[r2SCAN] W15InB16 [C2], dilute In solute: heat of solution of the dopant = 3.56 eV, heat of solution of the dopant at saturation = 3.56 eV, change of volume by one atom of the dopant = 4.4 Å³, binding energy of the dopant with a vacancy = 0.61 eV
[HSEsol] CuIn15Te8S16 [Cm]: density = 4.44 g/cm³, energy above competing phases = 86 meV/atom
[r2SCAN] La3ScO6 [R-3]: theoretical band gap = 4.5 eV
[r2SCAN+rVV10] Ga4GeSb2Te [I-42m], (102) slab (remark: about 0.3 eV more on a face of like energy): semilocal electron affinity = 4.06 eV, semilocal ionisation energy = 4.67 eV
[r2SCAN] O5PaTa [C2/c]: density = 8.22 g/cm³, energy above competing phases = -10 meV/atom, cohesive energy = 7.53 eV/atom
[r2SCAN+rVV10] HfLa3O [Pm-3m], (211) slab: surface energy = 1.3 J/m2
[r2SCAN] Au2P4Sr [Fddd]: density = 6.44 g/cm³, energy above competing phases = 22 meV/atom, cohesive energy = 3.68 eV/atom
[r2SCAN+rVV10] BaO3Zn2 [I4/mmm]: formation energy = -2.1 eV/atom